At the r²SCAN level, the (100) Ta4Fe4Si7 surface [I4/mmm, no. 139] shows an E_ads(F) from r2SCAN of -1.406 eV.
According to r²SCAN, the (12-31) Hf2Ni12P7 surface [P-6, no. 174] has an E_ads(F) from r2SCAN of -2.013 eV.
According to r²SCAN, the (0001) alpha-Ta2C surface [P-3m1, no. 164] (slab: large) has an E_ads(F) from r2SCAN of -2.088 eV.
According to r²SCAN, the (210) surface of FeCoB2 [P21/m] (slab: large) has an E_ads(F) from r2SCAN of -0.823 eV.
According to r²SCAN, the (100) Ti3AlC surface [Pm-3m, no. 221] has an E_ads(F) from r2SCAN of -2.466 eV.
According to r²SCAN, the (001) surface of Hf2Bi [I4/mmm] (slab: large) has an E_ads(F) from r2SCAN of -2.114 eV.
According to r²SCAN, the (10-10) Zr6FeTe2 surface [P-62m, no. 189] has an E_ads(F) from r2SCAN of -2.90 eV.
According to r²SCAN, the (010) MgHf2N3 surface [Pnma, no. 62] has an E_ads(F) from r2SCAN of -2.541 eV.
At the r²SCAN level, Ti3W2MoB4 [Amm2, no. 38] (slab: large) shows an E_ads(F) from r2SCAN of -2.568 eV.
At the r²SCAN level, the (100) HfTi2N surface [Cmmm, no. 65] shows an E_ads(F) from r2SCAN of -2.958 eV.
According to r²SCAN, the (100) Ta4N5 surface [I4/m, no. 87] (slab: large) has an E_ads(F) from r2SCAN of -2.958 eV.
According to r²SCAN, the (010) Mg2AgAl surface [Cmcm, no. 63] (slab: large) has an E_ads(F) from r2SCAN of -2.049 eV.
According to r²SCAN, the (010) HfCoZn surface [Imma, no. 74] (slab: large) has an E_ads(F) from r2SCAN of -3.017 eV.
According to r²SCAN, the (0001) surface of Ti6Pb2O [P-3m1] has an E_ads(F) from r2SCAN of -2.96 eV.
According to r²SCAN, the (201) Ti4N surface [Cmmm, no. 65] has an E_ads(F) from r2SCAN of -3.496 eV.
At the r²SCAN level, the (101) surface of ZrCuSn [Pnma] shows an E_ads(F) from r2SCAN of -2.28 eV.
According to r²SCAN, perovskite CaNbO3 (remark: −3.08 eV and −3.33 eV on other faces) has an E_ads(F) from r2SCAN of -3.474 eV.
At the r²SCAN level, the (210) surface of TiCuGe [Pnma] shows an E_ads(F) from r2SCAN of -1.765 eV.
At the r²SCAN level, the (114) ZrIn3 surface [I4/mmm, no. 139] (slab: large) shows an E_ads(F) from r2SCAN of -1.927 eV.
According to r²SCAN, the (10-11) Hf2AuAl3 surface [R-3m, no. 166] has an E_ads(F) from r2SCAN of -2.504 eV.
At the r²SCAN level, the (001) ordered Zr0.5Ti1.5As surface [I4mm, no. 107] shows an E_ads(F) from r2SCAN of -2.626 eV.
According to r²SCAN, D019 YAl3 has an E_ads(F) from r2SCAN of -2.06 eV.
At the r²SCAN level, Ti4WIr3 [I4/mmm] (remark: −2.39 eV on another face) shows an E_ads(F) from r2SCAN of -1.396 eV.
According to r²SCAN, the (210) anti-rutile Ti2N surface (slab: large) has an E_ads(F) from r2SCAN of -3.098 eV.
At the r²SCAN level, the (110) B2 RuAl surface shows an E_ads(F) from r2SCAN of -0.843 eV.
According to r²SCAN, the (112) Sc2Ni3IrSi4 surface [P4mm, no. 99] has an E_ads(F) from r2SCAN of -1.592 eV.
According to r²SCAN, NiPtGe2 [P21/m, no. 11] (remark: −0.46 eV on another face) has an E_ads(F) from r2SCAN of -0.88 eV.
At the r²SCAN level, the (110) Zr5Ge4 surface [P41212, no. 92] shows an E_ads(F) from r2SCAN of -2.865 eV.
At the r²SCAN level, the (312) SrCu4Ga2 surface [I4/mmm, no. 139] (slab: large) shows an E_ads(F) from r2SCAN of -2.361 eV.
According to r²SCAN, the (111) surface of Nb4Al2C [Fd-3m] has an E_ads(F) from r2SCAN of -2.716 eV.
At the r²SCAN level, the (0001) Mn2Al5 surface [P63/mmc, no. 194] shows an E_ads(F) from r2SCAN of -2.175 eV.
According to r²SCAN, W13Mo3 [Amm2] has an E_ads(F) from r2SCAN of -1.329 eV.